RuPtAgAl [F4̄3m] was studied in GGA-PBEsol, where its energy of formation equals -0.1 eV per atom.

Within HSE06, KAuSe₂ [P4/mbm] is found to have an energy of formation of -0.6 eV per atom.

Within vdW-DF3-opt1, CaZnGa₆ [P4/mmm] (remark: doubtful: it includes the strain energy of another functional's geometry) is found to have an energy of formation of -0.2 eV per atom.

Within rVV10, BiSb₃SSeTe₄ [Cm] is found to have an energy of formation of -0.2 eV per atom.